Sr4TiCoO8 (Cmmm) by SOGGA → spin polarisation near the Fermi level -69.61 %, largest spin moment on one atom 0.706 μB
Nb6Mo5Mn (Immm, no. 71) by HSE06 → density of states within about 0.4 eV of the Fermi level 0.562 states/eV per atom